First-principles data

When LiCaAs [P4/nmm] is calculated with PBEsol (remark: without LO-TO splitting), the maximum zone-center phonon frequency (no LO-TO splitting) is 412 cm⁻¹.
We ran r2SCAN on the Pt5Au4(110) surface [I4/mmm, No. 139] (12.0 Å film) and found that its density of states within about 0.2 eV of the Fermi energy is 0.926 states/eV per atom.
We ran PBEsol+U on a tin-for-phosphorus substitution in CsNaCuP [P2_1/m, No. 11] (1 in 8) and found that its total spin moment ms of the cell is 0.920 μB and its highest spin moment of any atom is 0.187 μB.
When a neutral hafnium vacancy defect in HfTa2MoC4 [I-4m2, No. 119] (32-atom cell, from the pure elements) is calculated with PBEsol, the energy of formation is 5.05 eV.
When the (11-20) surface of LuAgTe2 [P-3m1] (10.6 Å film) is calculated with HLE17 (remark: doubtful: the run may have ended in a false, metastable or unconverged electronic or spin state), the electron affinity is 4.58 eV.
When the VPt4(110) surface [I4/m, No. 87] (8.7 Å film) is calculated with AM05 (remark: doubtful: it includes the strain energy of another functional's geometry), the surface energy γ is 2.69 J/m^2.
We ran EV93 on the Sr2AlBiO6(100) surface [I4/m, No. 87] (8.3 Å film) and found that its ionization energy is 5.11 eV.
When the YbAg2Si2(100) surface [I4/mmm, No. 139] (6.2 Å film) is calculated with HISS, the theoretical bandgap is 0.00 eV.
When Ta2VFe [Fm-3m, No. 225] is calculated with PBEsol, the frequency of the lowest Γ-point optical mode (negative values denote imaginary frequencies) is 167.5 cm⁻¹.
When a gold-for-magnesium substitution in CsRbMg2Bi2 [P4mm, No. 99] (1 in 8) is calculated with LDA, the theoretical E_LUMO − E_HOMO is 0.000 eV.
We ran HSE06 on the (010) surface of Cu4ZnAl [C2/m] (3.5 Å film) and found that its theoretical bandgap is 0.00 eV.
We ran r2SCAN on the CaMg2S3(11-20) surface [P-3m1, No. 164] (9.4 Å film) and found that its electron affinity is 2.43 eV.
When the Sr6Rh2Ag(10-10) surface [P-31m, No. 162] (12.7 Å film) is calculated with PBEsol, the work function φ is 2.38 eV.
We ran PBEsol on a neutral tantalum vacancy defect in Ta2Ru3In [P4/mmm, No. 123] (24-atom cell) and found that its density of states within about 0.4 eV of the Fermi energy is 0.283 states/eV per atom.
When Mo substituting for In in InNbO4 [P2/c] (1 in 4) is calculated with B3PW91 (remark: doubtful), the theoretical largest spacing between adjacent energy levels near the Fermi level is 2.443 eV.
When the La2Pd6Al(10-10) surface [P-3m1, No. 164] (14.9 Å film) is calculated with HSE06, the theoretical bandgap is 0.00 eV.
When TaNbPt4Al10 [Cmmm, No. 65] is calculated with MS0, the ΔHf is -0.69 eV per atom.
We ran r2SCAN on Co substituting for Ni in SrNi2Zn3 [P6/mmm] (1 in 12) and found that its a-axis lattice constant is 5.417 Å, its length of lattice vector c is 3.860 Å, its doped-site bond distance d_avg, averaged over the 6 nearest neighbours is 2.473 Å and its ΔV/V (per-atom volumes) is -0.139 %.
We ran r2SCAN on a titanium-for-tantalum substitution in TaPt2Ni [Pmmn, No. 59] (1 in 8) and found that its energy of substitution is -0.44 eV.
We ran EAM (force field) on Mo2WPt6Cu3 [Cmmm] and found that its bulk modulus K is 195 GPa.
When Nb2Se8ICl [P1, No. 1] is calculated with rev-vdW-DF2, the atomic volume is 25.4 Å3/atom.
When a fluorine-for-carbon substitution in HfRu3C [Pm-3m, No. 221] (1 in 8) is calculated with PET-MAD-S 1.6 (machine-learned potential), the energy of substitution is 1.02 eV.
We ran HSE06+D3(BJ) on a freestanding sheet of Hf2Sn3Se10 [C2/m, No. 12] (1 layer) (remark: doubtful: it includes the strain energy of another functional's geometry) and found that its ΔHf is -0.65 eV per atom.
We ran r2SCAN+SOC on GeSiC [I4_1md, No. 109] (remark: doubtful: it includes the strain energy of another functional's geometry) and found that its ΔHf is 0.39 eV per atom.
When a neutral tin-on-gallium antisite defect (4-fold site) in La2Cu4Ga3Sn [P-4m2, No. 115] (30-atom cell) is calculated with r2SCAN+SOC, the density of states within about 0.4 eV of the Fermi energy is 0.496 states/eV per atom.
We ran HSE06 on Zn4SnGeSi2As8 [P1] (remark: doubtful: it includes the strain energy of another functional's geometry) and found that its ΔHf is -0.21 eV per atom.
When AlB2-type niobium diboride [P6/mmm, No. 191] is calculated with r2SCAN+SOC, the density of states within about 0.4 eV of the Fermi energy is 0.316 states/eV per atom.
When a neutral arsenic vacancy defect (site 4 of 5) in InGaAl3As5 [Cm, No. 8] (30-atom cell) is calculated with r2SCAN (remark: doubtful: the moment doesn't fit the electron count, so bands are partly filled on this k-mesh), the total spin moment ms of the cell is 0.778 μB and the highest spin moment of any atom is 0.092 μB.
When the (100) surface of LaPdAuGe2 [P4/nmm] (4.4 Å film) is calculated with r2SCAN, the density of states within about 0.2 eV of the Fermi energy is 0.644 states/eV per atom.
We ran HISS on a thin (001)-oriented layer of LaPtGa2 (about 9 Å thick (on the ordered crystal's own axes), with In for the outermost Ga) and found that its theoretical bandgap is 0.00 eV.
We ran PBEsol on Y2Pt4GeSi3 [P-4m2, No. 115] and found that its density of states within about 0.4 eV of the Fermi energy is 0.480 states/eV per atom.
When the BaZn2AsSb(100) surface [P4/nmm, No. 129] (9.7 Å film) is calculated with HSE06 (remark: doubtful), the density of states within about 0.2 eV of the Fermi energy is 0.226 states/eV per atom.